First-principles data

Calculations on Si(Hf) in o-hafnium oxide (Pca21, orthorhombic) (N↑ − N↓ equivalent to 1 μB at q = -1 and 0 μB at q = -2) with HSE06 hybrid DFT (remark: such values missed their lab check) yield an energy released on relaxing charge state -1 from the equilibrium geometry of charge state -2 to its own of 1.38 eV, a Huang–Rhys factor in charge state -1, starting from the geometry of charge state -2 of 31, an effective phonon energy ħΩ in charge state -1, along the -1/-2 configuration coordinate of 40 meV, an energy released on relaxing charge state -2 from the equilibrium geometry of charge state -1 to its own of 1.12 eV, a Huang–Rhys factor in charge state -2, starting from the geometry of charge state -1 of 27 and an effective phonon energy ħΩ in charge state -2, along the -1/-2 configuration coordinate of 36 meV.
With r2SCAN+rVV10, we obtain for a wurtzite ZnO(0001) thin-film capacitor with its top and bottom Ta(110) electrodes shorted together (single domain, 8 cation planes thick, bcc Ta strained to the film's lattice) (remark: not checked against measurements) a min. principal electrode strain for lattice matching to the film (tensile > 0) of -2.0 % and a principal strain ε_max of the electrode constrained to the film lattice (negative if compressive) of 0.0 %.